Formula  System  Functional  Remark  Shortest bond length Ru-Ru [Å]  Longest bond length Ru-Ru [Å]  Bond length Ru-Cl (to the adsorbate) [Å]
bare Ru(0001) surface  surface Ru atom (bonded to 9 Ru, and to Cl of the adsorbate; level with the adsorbate-free surface's top heavy atom; one of 6 alike) beside reacted Cl2 (split into 2 × Cl (on Ru)), coverage 0.99 per nm²  r2SCAN+rVV10  other products may be lower  2.58  2.74  2.47